r2SCAN gives an In atom (neighbours O at 2.16, 2.20, 2.34, 2.44 and 2.47 Å; nearest metal Ga at 3.06 Å; 2.06 Å from the defect) with the most spin in its sphere at an O vacancy (charge +1; the missing O was bonded to 1 In and 3 Zn; nearest metals In at 2.1 Å, Zn at 2.1 Å, Zn at 2.4 Å, Zn at 3.0 Å and Zn at 3.1 Å) in low-density a-InGaZnO4 (ρ = 4.75 g/cm³) (remark: not checked against measurements; a learned potential made the glass; it may ionize in a larger cell; this method's Ga and In couplings were 30 to 70% too small in two measured radicals; the isotropic part lacks core polarization; this form is never the stable one in HSE06) a ¹¹⁵In Fermi contact hyperfine coupling of 4854 MHz, a principal value of A(¹¹⁵In) with the smallest magnitude of 4803 MHz, an A_mid(¹¹⁵In) (hyperfine principal value of intermediate magnitude) of 4805 MHz and a largest-magnitude principal value of the ¹¹⁵In hyperfine tensor of 4953 MHz.